DFT results

ωB97M-V//ωB97X-D3(BJ) predicts that the MoF₃⁻ + H dissociation channel of isolated MoHF₃⁻ (remark: not checked against measurements; a ground state's spin is unsure) has a fragmentation energy at 0 K of 2.74 eV. PBEsol ΔSCF on r2SCAN+rVV10 geometries predicts that a C atom (in C5H15N2Si; bonded to 3 H and N; C-N 1.47 Å; one of 2 alike) of reacted SiMe2(NMe2)2 (split into C5H15N2Si (on Mo) and CH3 (on Mo)) on bare Mo(110) (coverage 0.89 per nm²) (remark: its lab check passed, but had no case like this; other products may be lower) has a C 1s core-electron binding energy (CEBE) from EF on a scale anchored to one measured line of 285.63 eV. r2SCAN+rVV10 gives the band of the bend of OH bonded to Ga and In (the 3rd highest in wavenumber of 3 such; 2 modes per cell) on a-InGaZnO₄ (6.9 OH/nm²) (1.2 nm² surface cell) (remark: such values missed their lab check in r2SCAN+rVV10; one small patch, and a learned potential made the glass) a ν̃_harm of the band's lowest-wavenumber component of 804 cm^-1 and a harmonic vibrational frequency of the band's highest mode of 815 cm^-1. DFT (r2SCAN) gives magnesium substituting for aluminum (Mg_Al) in ScAl₃ (Pm-3m) (remark: not checked against measurements) a formation energy relative to the most stable Mg site in the extreme Al-rich limit, where a native defect has zero formation energy of 0.81 eV, a formation energy relative to the most stable Mg site in the extreme Sc-rich limit, where a native defect has zero formation energy of 0.00 eV and a defect formation energy relative to the lowest-energy Mg site, with chemical potentials halfway between their extremes of 0.00 eV. LC-ωPBE-D3(BJ)/SMD//B3LYP-D4 predicts that the aqueous reaction CH3C(O)OOH + SiHF2(OH) → CH3COOH + SiF2(OH)2 (undissociated molecules at 1 mol/L in pure water, no explicit solvent) (remark: checked against only a few measurements) has a ΔG at 25 °C of -448.5 kJ/mol. RPBE-D3//r2SCAN+rVV10 predicts that Ga(NMe2)3 adsorbed on fluorinated bixbyite In2O3(111), with 10.1 F per nm² (molecularly adsorbed at 0.56 per nm²) (remark: not checked against measurements; the gap nearly closes, so it's sensitive to the cell and method; one of several forms of this termination; counts from the monomer, though the vapour can be largely dimers; a bond of the surface opens) has an Ead (negative values indicate attraction to the surface) of -2.51 eV. PBEsol (partly with r2SCAN force constants) + T-matrix and Boltzmann transport predicts that interstitial Au in diamond cubic Si (Fd-3m) (charge +1, no free-carrier scattering) (remark: the same calculation in r2SCAN missed its lab check on dopants that give free carriers; from a small supercell, whose images affect the defect strongly; rough, as an atom is too loosely held to be harmonic) has a number density of defects degrading the 300 K lattice thermal conductivity by 10% of 1.4e+18 cm^-3 and a number density of defects degrading the 300 K lattice thermal conductivity by 50% of 3.8e+19 cm^-3. DFT-PBEsol predicts that diffusion of the Si self-interstitial along the coincidence interface of Si-terminated NiSi2(111) with Si-terminated 3C-SiC(111) (matched at 9:13 surface cells, rotated by 13.9°, SiC strained by 2.9% and 2.9%) (remark: the same calculation in r2SCAN missed its lab check; an idealized interface; the defect's lowest form includes an antisite, and might come apart) has a ΔE_seg (reference: same defect in bulk NiSi₂, negative = segregation favored) of -2.37 eV. ωB97M-V without VV10//ωB97X-D3(BJ) gives gaseous Cu(OH) (name: hydroxocopper) (remark: not checked against measurements) a static isotropic electronic polarizability α_iso of 4.55 Å^3. B2GP-PLYP-D3(BJ)//ωB97X-D3(BJ) gives the gas-phase dissociative ionization e⁻ + InMe3(C2H4) → InMe3 + C2H4⁺ + 2 e⁻ (remark: not checked against measurements) a thermodynamic threshold energy at 0 K of 10.56 eV. DD-PBE0 on HSE06 geometries predicts that nitrogen at an interstitial site (Nᵢ) in β-Ga₂O₃ (charge +2, spin 1/2, about C1 symmetry, nucleus: Ga with 4 O at 1.83 to 1.89 Å, 2.86 Å from the atom with the most spin) (remark: the isotropic part lacks core polarization) has an isotropic hf interaction constant a of ⁶⁹Ga of -8.53 MHz and a ⁶⁹Ga anisotropic hyperfine parameter b (A∥ = a + 2b) of 0.96 MHz. PBE0-D3(BJ)//ωB97X-D3(BJ) gives the gas-phase ion-pair formation e⁻ + HfMe(NMe2)2 → HfMe(NMe2)⁺ + NMe2⁻ + e⁻ (remark: not checked against measurements) a thermodynamic threshold energy at 0 K of 9.43 eV. transition-state theory on rev-vdW-DF2//r2SCAN+rVV10 gives the reaction O-[C3H9Si]* + MoCl5 → O-MoCl4* + [C3H9Si]Cl at a full inhibitor layer of (dimethylamino)trimethylsilane (bound by SiMe3(NMe2) + H* → SiC3H9* + C2H7N; 3.9 per nm²) on amorphous Ta₂O₅ surface with an OH density of 4.7 nm⁻² (10 Pa gas pressure, 1.27 nm² cell) (remark: not checked against measurements; a higher saddle may lie on the way; an unconfirmed saddle; one patch of a glass that a learned potential made; other bonds change too; the slab has a lower form; with estimated vibrations) a log₁₀ of the net reaction rate per surface site (s⁻¹) at 250 °C, side reactions ignored of -25.1, a log₁₀ of the net reaction rate per surface site (s⁻¹) at 400 °C, side reactions ignored of -19.5 and a log₁₀ of the net reaction rate per surface site (s⁻¹) at 550 °C, side reactions ignored of -15.9. harmonic transition-state theory on optB88-vdW//rev-vdW-DF2 gives the dissociation of adsorbed CH₃CCHC(CH₂)O to adsorbed CH₃CCHCCH₂ and O on Sc/Si-terminated ScSi(010) (unit cell with c < a < b) (remark: the same calculation in rev-vdW-DF2 missed its lab check on barriers) a log10 of the forward rate coefficient in s⁻¹ at 200 °C of 3.4, a log10 of the forward rate coefficient in s⁻¹ at 300 °C of 5.1 and a log10 of the forward rate coefficient in s⁻¹ at 400 °C of 6.3. DFT-PBEsol predicts that an uncharged 180° domain wall in an NbOI2-type monolayer of NbOI2 (started between two pairs of chains, two walls per 2 cells) (remark: not checked against measurements; the wall may be at a saddle, and functionals differ widely) has a domain-wall energy per unit length (negative when stripes are favoured) of -0.03 meV/Å and a max. polar off-centering between DWs divided by the monodomain value of 0.95. rev-vdW-DF2 gives the reaction NH2NH* → NH2* + NH* on Rh(111) a transition-state N–N bond length for the bond being broken of 2.02 Å, a ν‡ (magnitude of the imaginary frequency, fixed slab) of 411 cm^-1, a net Bader charge of the adsorbate at the transition state of -0.44 e and a ΔZPE‡ (forward) of -0.13 eV. ωB97M-V//r2SCAN+rVV10 predicts that the reaction [C4H9O3P]H* + Ru(EtCp)2 → [C4H9O3P]Ru(EtCp)* + EtCpH (Ru(EtCp)2 = bis(ethylcyclopentadienyl)ruthenium) at a full inhibitor layer of butylphosphonic acid (bound by BuPO3H2 + OH* → PC4H10O3* + H2O; 0.7 per nm²) on model SiOCH: methylated a-SiO₂, 2.8 Si-CH₃ nm⁻², 1.4 OH nm⁻² (surface cell area 1.45 nm²) (remark: not checked against measurements; one patch of a glass that a learned potential made; the slab may have a lower form) has a ΔETS (vs. separated reactants) of 1.54 eV, a transition-state energy relative to the adsorbed state of 2.51 eV, a reaction energy from the separated reactants to the adsorbed products of 0.40 eV and a reaction energy to the fully separated products, referenced to the separated reactants of 1.54 eV. HISS predicts that near-interface oxygen vacancy in a-Al₂O₃/a-In₃GaZn₂O₈ (0.4 Å into the a-Al₂O₃ from interface 2) (remark: one site in one model; one charge is only metastable; a nearby site is lower; a lower state of another sort isn't counted; includes a wider rearrangement of the stack; a lower structure may be missing; the same calculation in HSE06 missed its lab check) has a +2/+1 trap level above the valence band edge of amorphous In₃GaZn₂O₈ of 4.00 eV and a +2/0 trap level above the valence band edge of amorphous In₃GaZn₂O₈ of 3.28 eV. hybrid DFT (HSE06) gives interstitial Cl in Pb2ZrTiO6 (R3m) (remark: this charge state isn't settled) a nearest-neighbour distance dNN of Cl (neighbour: Ti), charge -1 of 2.45 Å. collision theory for hard spheres 5 Å across predicts that the exchange reaction MoCl₅(g) + AlI₃(g) → MoCl₄I(g) + AlClI₂(g) (remark: not checked against measurements; no saddle was found, and the real rate may be far lower) has a log10 k∞ at 100 °C (upper limit, k∞ in cm³ molecule⁻¹ s⁻¹) of -9.8, a log10 k∞ at 200 °C (upper limit, k∞ in cm³ molecule⁻¹ s⁻¹) of -9.7, a log10 k∞ at 300 °C (upper limit, k∞ in cm³ molecule⁻¹ s⁻¹) of -9.7 and a log10 k∞ at 400 °C (upper limit, k∞ in cm³ molecule⁻¹ s⁻¹) of -9.6. optB88-vdW//rev-vdW-DF2 gives a (112) slab of Al₃Zr (I4/mmm) (outer planes as cut: Al2/AlZr/Al2/AlZr at depths of 0.0/0.7/1.3/2.0 Å, axes: 4.0 × 4.0 × 17.3 Å) (remark: not checked against measurements) a surface energy γ (at mid-range chemical potentials) of 1.48 J m⁻². ωB97M-V//ωB97X-D3(BJ) gives the gas-phase dissociative ionization e⁻ + BCl2(Me-amd) → BCl(Me-amd) + Cl⁺ + 2 e⁻ (Me-amd: N,N'-dimethylacetamidinato) (remark: not checked against measurements) a thermodynamic threshold energy at 0 K of 17.48 eV. RPBE ΔSCF on r2SCAN+rVV10 geometries predicts that a surface Ru atom (bonded to 9 Ru, and to S of the adsorbate; level with the adsorbate-free surface's top heavy atom) beside intact adsorbed thiophene on bare Ru(0001) (coverage 0.99 per nm²) (remark: its lab check passed, but had no case like this; at best metastable, as a reacted form is lower) has a Ru 3d5/2 core-electron binding energy (CEBE) from EF on a scale anchored to one measured line of 279.72 eV and a Ru 3d5/2 CLS relative to the substrate component of -0.28 eV. scalar-relativistic r2SCAN gives an isolated pair of neutral C and Ti atoms (lowest electronic state found, classical scattering by the repulsive part of the potential, Ti striking C at rest, by laboratory energy) (remark: not checked against measurements) a −(1/N)(dE/dx)_n at E = 499 eV of 301 eV Å², a −(1/N)(dE/dx)_n at E = 1496 eV of 524 eV Å², a −(1/N)(dE/dx)_n at E = 4985 eV of 758 eV Å² and a −(1/N)(dE/dx)_n at E = 14956 eV of 900 eV Å². r2SCAN+rVV10 gives one Zr atom on free-standing graphene with a six-atom hole (one ring) whose 6 rim atoms each carry one F (remark: not checked against measurements; a trap on the path costs more to leave) a through-plane migration barrier across the sheet from the landing site of 0.40 eV. ωB97M-V//ωB97X-D3(BJ) predicts that gaseous Mo(CO)2(N2)⁺ (cation of: dicarbonyl(dinitrogen)molybdenum) (remark: a ground state's spin is unsure) has a ground-state 2S + 1 value of 4. r2SCAN+rVV10 gives tetragonal (P42/nmc) ZrO2 with Gd on 6.25% of the cation sites and compensating vacancies on 1.56% of the O sites (clamped to the polar phase's (001) plane at +2% biaxial strain, in its own lowest orientation, one quasi-random Zr30Gd2O63 cell) (remark: the tetragonal cell is distorted, and is tetragonal only on average) a ρ of 5.925 g/cm3 and an effective phonon frequency of the polar modes of 231 cm^-1. DFT (LDA) predicts that polar orthorhombic (Pca21) Hf0.5Zr0.5O2 with Sc on 12.5% of the cation sites and compensating vacancies on 3.12% of the O sites ((001) film at +2% biaxial strain, one quasi-random Hf14Zr14Sc4O62 cell, single domain, axis 1 the long one and 3 along the polarization as counted from fluorite) (remark: not checked against measurements) has a d33,f along the film normal of -3.84 pm/V. PBEsol + Boltzmann transport with a constant mean free path predicts that Zr2NiP2 (P63/mmc) (r2SCAN structure) (remark: the same calculation in r2SCAN missed its lab check) has an ordinary Hall coefficient R0 at 295 K in a weak field parallel to a (negative for electron-like carriers) of -12.5 ×10⁻¹⁰ m³/C, an ordinary weak-field Hall coefficient at 295 K with the field along the c axis (negative for electron-like carriers) of -23.7 ×10⁻¹⁰ m³/C and a 295 K ordinary Hall coeff. (low field, avg. over directions, − for electrons, + for holes) of -16.3 ×10⁻¹⁰ m³/C. CCSD(T)//PBE0-D3(BJ) gives the gas-phase reaction In(NEtMe)3 → InH(NEtMe)2 + MeN=CHMe (remark: not checked against measurements) an enthalpy of reaction at 298 K of 69.8 kJ/mol. r2SCAN+rVV10 predicts that one Xe atom in hydrogenated a-SiCN containing 21 atom % H (Si₄₆N₃₂C₂₆H₂₈ supercell) (most favorable site in one cell, center to nearest glass atom 2.35 Å before insertion, shortest contact after insertion 2.54 Å for Xe–H, no thermal motion) (remark: the glass is a bond-switching model) has a q_Bader(Xe) of 0.03 e, a max. atomic displ. (host atoms) of 0.35 Å and a strain energy stored in the glass of 0.19 eV. DFT (LDA) predicts that B1-phase Ga₀.₇₅Sc₀.₂₅N with Al occupying 33.3% of cation sites (fully relaxed Ga₂₀Al₁₆Sc₁₂N₄₈ supercell, one special quasi-random structure) (remark: the same calculation in r2SCAN+rVV10 missed its lab check) has a relative energy with respect to the wurtzite phase of 286.4 meV per formula unit.